DFT results

When substitutional Si on the Hf site next to substitutional Ti on the Hf site in monoclinic HfO$_{2}$ (charge +1, spin 1/2, about C1 symmetry, nucleus: O with 1 Si at 1.77 Å and 2 Hf at 2.35 to 2.50 Å, with the most spin) is calculated with r2SCAN on HSE06 geometries (remark: a lower, rearranged state exists), the eQV_zz/h at the ¹⁷O nucleus is 7.22 MHz and the spin-up minus spin-down electron count in the atom's Voronoi cell is 0.460 electrons.